At the r²SCAN level, RbIn4 in I4/mmm, tetragonal shows a resistivity at 300 K of a square wire 8 nm wide in r2SCAN of 38.3 μΩ cm.